Computed values

* zinc dichloride, 2D slab: HSEsol VBM depth below vacuum 8.8 eV
* ordered MoSSe$_{0.5}$Te$_{0.5}$, 2D slab: DFT-HSE06 (remark: doubtful) VBM depth below vacuum 6.1 eV
* ordered Hf$_{0.75}$Ti$_{0.25}$S$_{2}$, 2D slab, both in-plane lattice constants changed by +3%: TM VBM depth below vacuum 6.6 eV
* Hg$_{6}$TeS$_{3}$Se$_{2}$, 2D slab, both in-plane lattice constants changed by +1.6%: DFT-PBEsol (remark: doubtful) VBM depth below vacuum 5.3 eV